Computed values

[Ge(C2H5O2)(OH)3] species in an aqueous medium, tetrahedral, singlet, ligand bound by 1 alcohol O, protonated at alcohol O; ligand, in any protonation state: ethylene glycol; B3LYP-D4/C-PCM with no outer waters; bond length from Ge to the ligand's alcohol O 1.785 Å; shortest Ge–O(hydroxide) distance 1.775 Å; longest Ge–OH bond 1.781 Å
alpha-As2Te3, magnesium at an interstitial site (Mg_i), in the growth that favours it most, with chemical potentials relative to the elements of -2.12 eV for Mg; r²SCAN+rVV10 with HSE06 band edges (remark: a lower state may be missing; not checked against measurements); formation energy (charge +2, Fermi level at VBM) 0.39 eV; formation energy with the Fermi level at midgap 1.15 eV
a-InGaZnO (In:Ga:Zn = 3:1:2) with one O atom replaced by N, charge +1, as N bonded to an O, with O bonded to Zn at 1.93 Å, and N bonded to In at 2.09 Å, In at 2.15 Å, In at 2.29 Å; DFT-r2SCAN (remark: a learned potential made the glass); interatomic distance of the O–N bond 1.470 Å; highest harmonic LVM wavenumber of the defect in a rigid host 817 cm-1; Bader charge of that O -0.79 e; Bader charge of that N -0.84 e
Σ3 (110) twist grain boundary in rock-salt TaC; DFT-PBEsol (remark: not checked against measurements); work of separation, W_sep 3.94 J m-2
outward diffusion of H at the Ru/Si-terminated CsCl-type RuSi(110) surface, 1.4 H atoms/nm², from its most stable site 2.15 to 4.3 Å deep to that up to 2.15 Å deep; r²SCAN+rVV10 on rescaled rev-vdW-DF2 geometries (remark: not checked against measurements); effective barrier for the overall process, ZPE not included 0.17 eV
bare W(110), N atom (in C6H6N; bonded to H and C, and to 2 W of the surface) of the adsorbed product of the step aniline → NHPh* + H* (aniline dissociates at a bond to H), coverage 0.88 per nm²; r²SCAN+rVV10 (remark: the product may have lower forms); d(N–H) 1.02 Å; d(N–C) 1.46 Å; min. N-W bond length (to surface) 2.11 Å; max. N-W bond length (adsorbate-substrate) 2.35 Å; height relative to the topmost heavy atom of the surface before adsorption 1.8 Å
hexagonal GaN, silicon-on-nitrogen substitution (Si_N), net spin 0 μB at charge +5 and 1 μB at charge +4; r²SCAN + one-dimensional multiphonon theory with HSE06 coupling (remark: it has rearranged away from the named sites; one charge is never the lowest (negative U); the same atoms are lower as another defect; an unsure charge correction; the carrier changes its orbital on the way; from an extrapolated curve; other routes probably dominate; such values missed their lab check badly, and real capture can be far faster); direct non-radiative multiphonon capture cross-section for electrons at 300 K, defect initially in charge state +5 5.1e-20 cm²
Si atom dissolved interstitially in amorphous Ti47N33O20, relaxed from the largest voids, mean over sites; RPBE on r²SCAN geometries (remark: not checked against measurements; a learned potential made the glass); E_sol (ref. bulk Si) 1.34 eV
Al7InN8 (Cm), hafnium-on-indium substitution (Hf_In), an ordered alloy; DD-RSH-CAM (remark: a further charge may be stable; this method missed its lab check); highest stable charge state 1 e; lowest stable net charge 0.00 e
diamond (C), boron at an interstitial site (B_i), charge +1, atom: B with 3 C at 1.32 to 1.46 Å, part of the defect; r²SCAN ΔSCF (remark: such values missed their lab check, which had only other elements); B 1s core-level binding energy shift relative to substitutional B on the C site in charge state -1 3.79 eV; B 1s initial-state CLS vs. B_C (q = -1) 3.89 eV; final-state relaxation contribution to the B 1s BE shift (reference: B on the C sublattice at charge -1) -0.10 eV
the gas-phase dissociative ionization e⁻ + MoOClI → MoOCl + I⁺ + 2 e⁻; ωB97M-V//ωB97X-D3(BJ) (remark: not checked against measurements; includes a large, rough spin-orbit shift); thermochemical threshold at 0 K 13.31 eV
pair of neutral Co atoms in vacuum, lowest electronic state found, classical scattering by the repulsive part of the potential, by centre-of-mass energy; scalar-relativistic LDA (remark: not checked against measurements); transport cross-section σtr at E = 100 eV 2.99 Å²; transport cross-section σtr at E = 300 eV 1.90 Å²; transport cross-section σtr at E = 1000 eV 1.04 Å²; transport cross-section σtr at E = 3000 eV 0.557 Å²
zinc blende InP (F-43m), iridium-on-indium substitution (Ir_In), net spin 2 μB at charge 0 and 3 μB at charge -1; HISS (remark: the spin is unsure; such values missed their lab check); E(q = 0, Req of q = -1) − E(q = 0, Req of q = 0) 0.20 eV; dimensionless Huang–Rhys coupling constant S for the defect relaxing in charge state 0 from its charge -1 geometry 12; effective vibrational quantum ħΩ at charge 0 along the generalized coordinate Q between charge states 0 and -1 16 meV; E(q = -1, Req of q = 0) − E(q = -1, Req of q = -1) 0.21 eV; dimensionless Huang–Rhys coupling constant S for the defect relaxing in charge state -1 from its charge 0 geometry 12; effective vibrational quantum ħΩ at charge -1 along the generalized coordinate Q between charge states 0 and -1 16 meV
hcp Ru(0001) / L12 Al3Li(111) junction, listed from the bottom up, matched at 4:1 surface cells, strained by up to 2.3%, close-packed rows parallel; DFT-PBEsol (remark: the same calculation in r2SCAN missed its lab check; an idealized interface); interfacial work of adhesion, Al3Li overlayer on Ru 4.51 J m-2
Si dangling bond (backed by three C) with added SH near the interface of SiO2 on the polar faces of 4H-SiC, 0.8 Å into the 4H-SiC from interface 1, the Si face, (0001), of 4H-SiC against SiO2; DFT-r2SCAN (remark: one site in one model; the passivant also bonds to other atoms; this method missed its lab check); S-H bond length, charge state 0 1.345 Å; harmonic S-H stretch wavenumber, charge state 0 2653 cm-1; anharmonic ν(S-H), q = 0 2556 cm-1; harmonic S-D stretch wavenumber at charge state 0 1905 cm-1; anharmonic S-D stretch wavenumber at charge state 0 1855 cm-1
Na and In co-doped wurtzite ZnO (4.17% and 4.17% of cation sites, respectively), stress-free, one quasi-random Zn44Na2In2O48 cell; DFT-HSE06 (remark: not checked against measurements); vL along c at constant D 6.24 km/s